Q: What does transition-state theory on ωB97M-V//r²SCAN+rVV10 give for the reaction [C4H9O3P]H* + Hf(MeCp)2Me(OMe) → [C4H9O3P]Hf(MeCp)2(OMe)* + CH4 (Hf(MeCp)2Me(OMe) = methoxo(methyl)bis(methylcyclopentadienyl)hafnium) at a full inhibitor layer of butylphosphonic acid (bound by BuPO3H2 + OH* → PC4H10O3* + H2O; 3.4 per nm²) on amorphous SiO2 with 4.1×10¹⁴ OH/cm² (1.45 nm² cell, gas at 10 Pa) (remark: not checked against measurements; a spectator ligand has slipped on or left its metal; one patch of a glass that a learned potential made; the separated products may be too high; the slab has a lower form; with estimated vibrations)?
A: The E_A (Arrhenius) for volatile product desorption at 250 °C is 0.87 eV and the log10 k_des (k_des in s⁻¹) for the gaseous product at 250 °C is 6.2.

Task: estimate the hybrid DFT (HSE06) result for a vacancy of In in InGaZnO4 (P2/m) (with its cations ordered, on the In site with 6 O neighbours at a mean 2.19 Å, net spin 2 μB at charge -1 and 1 μB at charge -2) (remark: one charge is never the lowest (negative U)).
Answer: (2-/-) thermodynamic transition level above the valence band edge 1.29 eV and (2-/-) thermodynamic transition level below the conduction band edge 1.73 eV

Task: estimate the r²SCAN on HSE06 geometries result for Si_i in silicon (charge +1, spin 1/2, about C3v symmetry, nucleus: Si with 6 Si at 2.41 to 2.53 Å, part of the defect and with the most spin) (remark: this charge is never the stable one; the isotropic part lacks core polarization).
Answer: Si-29 contact hyperfine constant -86.4 MHz and axial component b of the ²⁹Si hyperfine tensor (A∥ = a + 2b) -28.5 MHz

Q: What does transition-state theory on rev-vdW-DF2//r²SCAN+rVV10 give for the reaction O-H* + Hf(NMe2)4 → O-Hf(NMe2)3* + HNMe2 (Hf(NMe2)4 = tetrakis(dimethylamido)hafnium) at a full inhibitor layer of 3-hexyne (bound by hexyne + H* → C6H11*; 2.5 per nm²) on amorphous HfO2 with 6.7 OH per nm² (1.19 nm² cell, gas at 10 Pa) (remark: not checked against measurements; a surface atom is drawn up, over an unknown barrier; an unconfirmed saddle; one patch of a glass that a learned potential made; the top may be a constrained point on the way into the layer; with estimated vibrations)?
A: The decadic logarithm of the rate coefficient in s⁻¹ for reaction out of the adsorbed state at 250 °C is -5.8.

Task: estimate the B3LYP-D4/C-PCM with no outer waters result for the [In(HO2)(H2O)5]²⁺ complex in water (octahedral, singlet, ligand bound by 1 O, protonated at O; ligand, in any protonation state: peroxide).
Answer: highest harmonic frequency 3797 1/cm